According to r²SCAN+rVV10, the reaction MoCp2H2 → MoH(C5H5)2* + H* (MoCp2H2 = bis(cyclopentadienyl)dihydridomolybdenum) at a full inhibitor layer of bis(dimethylamino)dimethylsilane (bound by SiMe2(NMe2)2 → SiC4H12N* + C2H6N*; 1.3 per nm²) on clean W(110) surface (1.48 nm² periodic slab model) (remark: the inhibitors move aside, over an unknown barrier) has a Bader charge on the reacting W atom in the transition state of 0.19 e, a Bader charge on the reacting Mo atom in the transition state of 0.86 e and a Bader charge on the reacting H atom in the transition state of -0.41 e.

According to r²SCAN+rVV10, the ligand transfer O* + SOCl2 → O-SOCl* + Cl*, which hands Cl to a top W atom (originally bonded to 5 O) on clean (001)-oriented slab of monoclinic WO3 (in-plane supercell area: 1.08 nm2) has a Bader charge on the reacting W atom in the transition state of 3.12 e, a Bader charge on the reacting O atom in the transition state of -0.91 e, a Bader charge on the reacting S atom in the transition state of 1.93 e and a Bader charge on the reacting Cl atom in the transition state of -0.56 e.